DFT results

(-111)-oriented monoclinic ZrO2 after surface hydroxylation (4.5 × 10¹⁴ OH/cm² in bridging sites), surface Zr atom (bonded to 6 O, and to C of the adsorbate; 1.2 Å below the adsorbate-free surface's top heavy atom) beside the adsorbed product of the step O-Zr(NMe2)3* → O-Zr(NMe2)(NMeCH2)* + HNMe2 (earlier: Zr(NMe2)4 binds at O-H and loses NMe2 as HNMe2), coverage 0.75 per nm²
functional: HSE06 ΔSCF on r²SCAN+rVV10 geometries
remark: its lab check passed, but had no case like this; its calibration, in a metal, may not carry over; the product may have lower forms; less sure for a transition metal in a compound
Zr 3d5/2 binding energy (referenced to the vacuum level of the adsorbate-free surface, calibrated to one measured line): 186.15 eV